First-principles data

With r²SCAN+rVV10, we obtain for Ba<sub>2</sub>BeAs<sub>2</sub> (barium beryllium arsenide) (Ibam) a mean Bader basin volume (Ba) of 29.1 Å³, a mean Bader basin volume (Be) of 3.4 Å³ and a mean Bader basin volume (As) of 40.1 Å³.
Calculations on CaY2Ag3 (P-3m1) with r2SCAN yield a mean Bader basin volume (Ca) of 14.3 Å³, a mean Bader basin volume (Y) of 17.6 Å³ and a mean Bader basin volume (Ag) of 31.6 Å³.
With r²SCAN+U, we obtain for CuCoF<sub>4</sub> (copper cobalt fluoride) (Cmmm) a mean Bader basin volume (Cu) of 8.9 Å³, a mean Bader basin volume (Co) of 9.2 Å³ and a mean Bader basin volume (F) of 12.5 Å³.
Calculations on Mo<sub>11</sub>Cr<sub>5</sub> intermetallic (Pm) with r2SCAN yield a mean Bader basin volume (Mo) of 15.9 Å³ and a mean Bader basin volume (Cr) of 12.3 Å³.
Calculations on EuNiGe (europium nickel germanide) (P2<sub>1</sub>/c) with r2SCAN yield a mean Bader basin volume (Eu) of 20.5 Å³, a mean Bader basin volume (Ni) of 17.0 Å³ and a mean Bader basin volume (Ge) of 23.3 Å³.
With r²SCAN+rVV10, we obtain for GeS<sub>2</sub>Sr<sub>2</sub>Te<sub>2</sub> (P2<sub>1</sub>/m) a mean Bader basin volume (Sr) of 19.7 Å³, a mean Bader basin volume (Ge) of 15.5 Å³, a mean Bader basin volume (Te) of 43.8 Å³ and a mean Bader basin volume (S) of 29.2 Å³.
With r2SCAN, we obtain for HfZrRh intermetallic (P4/nmm) a mean Bader basin volume (Hf) of 16.5 Å³, a mean Bader basin volume (Zr) of 16.7 Å³ and a mean Bader basin volume (Rh) of 22.5 Å³.
Calculations on Y<sub>2</sub>MnGa<sub>6</sub> intermetallic (Fm-3m) with r2SCAN yield a mean Bader basin volume (Y) of 16.0 Å³, a mean Bader basin volume (Mn) of 13.7 Å³ and a mean Bader basin volume (Ga) of 20.0 Å³.
Calculations on KInW<sub>2</sub>O<sub>8</sub> (potassium indium tungsten oxide) (P-3m1) with r2SCAN yield a mean Bader basin volume (K) of 19.8 Å³, a mean Bader basin volume (In) of 11.3 Å³, a mean Bader basin volume (W) of 11.9 Å³ and a mean Bader basin volume (O) of 18.8 Å³.
With r2SCAN, we obtain for Zr<sub>3</sub>Au<sub>5</sub> intermetallic (P4/mmm) a mean Bader basin volume (Zr) of 13.9 Å³ and a mean Bader basin volume (Au) of 22.2 Å³.
Calculations on BaCuIn<sub>2</sub> intermetallic (Cmcm) with r2SCAN yield a mean Bader basin volume (Ba) of 29.8 Å³, a mean Bader basin volume (Cu) of 19.2 Å³ and a mean Bader basin volume (In) of 29.9 Å³.
With r²SCAN+rVV10, we obtain for Cs<sub>3</sub>KBr<sub>4</sub> (cesium potassium bromide) (Cmmm) a mean Bader basin volume (Cs) of 40.4 Å³, a mean Bader basin volume (K) of 24.1 Å³ and a mean Bader basin volume (Br) of 48.9 Å³.
Calculations on SiTe<sub>3</sub>V (P-1) with r²SCAN+rVV10 yield a mean Bader basin volume (V) of 12.7 Å³, a mean Bader basin volume (Si) of 15.9 Å³ and a mean Bader basin volume (Te) of 36.4 Å³.
Calculations on ZrTe<sub>5</sub> (zirconium telluride) (Cmcm) with r²SCAN+rVV10 yield a mean Bader basin volume (Zr) of 14.6 Å³ and a mean Bader basin volume (Te) of 37.2 Å³.
With r2SCAN, we obtain for LaPt<sub>4</sub>Zn<sub>2</sub>Al intermetallic (R-3m) a mean Bader basin volume (La) of 21.3 Å³, a mean Bader basin volume (Pt) of 22.6 Å³, a mean Bader basin volume (Zn) of 11.8 Å³ and a mean Bader basin volume (Al) of 4.7 Å³.
With r²SCAN+rVV10, we obtain for InPo (R3m) a mean Bader basin volume (In) of 29.7 Å³ and a mean Bader basin volume (Po) of 46.2 Å³.
With r2SCAN, we obtain for Pd<sub>4</sub>CuAl intermetallic (Cmmm) a mean Bader basin volume (Pd) of 16.9 Å³, a mean Bader basin volume (Cu) of 10.7 Å³ and a mean Bader basin volume (Al) of 5.7 Å³.
With r²SCAN+rVV10, we obtain for Cs2Hg3Br8 (Cm) a mean Bader basin volume (Cs) of 38.7 Å³, a mean Bader basin volume (Hg) of 26.0 Å³ and a mean Bader basin volume (Br) of 38.6 Å³.
Calculations on AgBaSeTe<sub>2</sub>Y (C2/m) with r²SCAN+rVV10 yield a mean Bader basin volume (Ag) of 21.6 Å³, a mean Bader basin volume (Ba) of 27.8 Å³, a mean Bader basin volume (Y) of 16.2 Å³, a mean Bader basin volume (Te) of 41.0 Å³ and a mean Bader basin volume (Se) of 35.3 Å³.
Calculations on TiNbPt2 (P4/mmm) with r2SCAN yield a mean Bader basin volume (Ti) of 9.8 Å³, a mean Bader basin volume (Nb) of 13.3 Å³ and a mean Bader basin volume (Pt) of 20.0 Å³.
With r2SCAN, we obtain for CaPd2In (P63/mmc) a mean Bader basin volume (Ca) of 13.6 Å³, a mean Bader basin volume (Pd) of 23.6 Å³ and a mean Bader basin volume (In) of 22.0 Å³.
With r²SCAN+rVV10, we obtain for CsNiPS4 (I4/mcm) a mean Bader basin volume (Cs) of 37.7 Å³, a mean Bader basin volume (Ni) of 16.7 Å³, a mean Bader basin volume (P) of 10.7 Å³ and a mean Bader basin volume (S) of 32.2 Å³.
Calculations on Ba<sub>3</sub>ZnGa intermetallic (Cmcm) with r²SCAN+rVV10 yield a mean Bader basin volume (Ba) of 37.2 Å³, a mean Bader basin volume (Zn) of 38.6 Å³ and a mean Bader basin volume (Ga) of 43.1 Å³.
Calculations on AgCoSe2 (R-3m) with r2SCAN yield a mean Bader basin volume (Ag) of 25.4 Å³, a mean Bader basin volume (Co) of 10.2 Å³ and a mean Bader basin volume (Se) of 22.4 Å³.